Simulation summary

formula	symmetry	system	theory	result
InAlSb2	P-4m2	Sb on Al's site	r2SCAN+rVV10 with HSE06 band edges	unpaired electron number in the q = +2 state 0.00; unpaired electron number in the q = +1 state 1; unpaired electron number in the q = 0 state 0.00
CuHg2GaS4	I-4	Hg vacancy, site 2c at 0 0.5 0.25	r2SCAN with HSE06 band edges	unpaired electron number in the q = 0 state 0.00; unpaired electron number in the q = -1 state 1; unpaired electron number in the q = -2 state 0.00